According to r²SCAN+D4, CsRb3TeHI (Imm2) (+3% shear strain between [100] and [010]) has a mean electronic relative permittivity of 3.188 and a long-wavelength refractive index (mean over directions) of 1.786.
At the MACE-MPA-0 (machine-learned potential) level, rhombohedral BaPtZn₂ (No. 166) shows a lowest optical phonon at the zone centre (negative if imaginary) of 27.41 cm⁻¹.